Simulation summary

Hf4ZrGa (space group C2/m) was studied in r²SCAN, where its enthalpy of formation equals -0.15 eV atom⁻¹. Rb7Au4Br (space group Cm) was studied in r²SCAN, where its enthalpy of formation equals -0.49 eV atom⁻¹. NaPrCr2O8 (space group I-4m2) was studied in r²SCAN, where its enthalpy of formation equals -2.38 eV atom⁻¹. TlPbUBr6 (space group P-31c) was studied in r2SCAN+U, where its enthalpy of formation equals -1.37 eV atom⁻¹.